{"formula": "AgCu2AuSn2", "sg": "I4mm, #107", "case": "P = 4.5 GPa", "xc": "DFT-LDA", "calculated band-gap energy [eV]": 0.00}
{"formula": "CrTiNbN3", "sg": "P-3m1, #164", "case": "+2.4% strain applied along the [0001] axis", "xc": "rSCAN", "density of electronic states g(E) within roughly 0.4 eV on either side of the Fermi level [states/eV per atom]": 0.404, "spin polarisation of the electronic states near the Fermi level [%]": 3.22, "largest local magnetic moment (spin contribution) [μB]": 2.592}
{"formula": "CsKCl2", "sg": "Cmcm", "case": "on the lattice of CsAgCl2", "xc": "DFT-LDA", "calculated band-gap energy [eV]": 4.47}
{"formula": "Nb3Co3Ge2Si", "sg": "P-6, #174", "xc": "GGA-PBEsol", "density of electronic states g(E) within roughly 0.2 eV on either side of the Fermi level [states/eV per atom]": 0.874, "spin polarisation of the electronic states near the Fermi level [%]": -15.68, "largest local magnetic moment (spin contribution) [μB]": 0.164}
{"formula": "ordered Si0.5Ge0.3Sn0.2", "sg": "R3m, #160", "case": "under biaxial strain of -1.5% in the (0001) plane", "xc": "PET-OMat-S (machine-learned potential)", "strain energy Es [meV/atom]": 4.637, "average in-plane stress (tensile positive) [GPa]": -2.114}
{"formula": "ordered CdSe0.6Te0.4", "sg": "Imm2, #44", "case": "[100]–[001] shear strain: +1.12%", "xc": "GGA-PBE", "strain energy Es [meV/atom]": 0.254, "τ [GPa]": 0.227}
{"formula": "CeLaFe4", "sg": "F-43m, #216", "xc": "PET-OMat-S (machine-learned potential)", "volume [Å³ per atom]": 16.7}
{"formula": "CuAl2 (copper dialuminide)", "sg": "I4/mmm, #139", "xc": "GGA-PBEsol", "remark": "doubtful", "mean magnitude of the group velocity on the Fermi surface [10⁵ m/s]": 10.33}